GeSn₄Te₅ (No. 166), (112̄0)-oriented surface, film 4.4 angstroms in thickness by DFT-LDA → ionization potential 4.61 eV
CdMn2Br6, S substituting for Br in a sheet, 1 in 24 by GAM → ionization potential 6.05 eV
BaSSe₂ (No. 113), (100)-oriented surface, film 3.5 angstroms in thickness by HSE03 → ionization potential 4.64 eV
BaS3 (Aea2), (100) surface, 6.8 Å film by DFT (r2SCAN) → ionization potential 4.66 eV